Simulation summary

We ran DFT (r2SCAN) on orthorhombic CaSr2O3 in Fddd, no. 70 and found that its bulk modulus is 99 GPa.

When orthorhombic Sn2LiTe3 in Immm, no. 71 is calculated with r2SCAN+rVV10, the bulk modulus is 41 GPa.